1. tBuOH adsorbed on Ir(111), with a quarter layer of O in fcc hollows (2×2), coverage 0.98 per nm², intact: vdW-DF2 shortest bond from adsorbate O to surface Ir 2.43 Å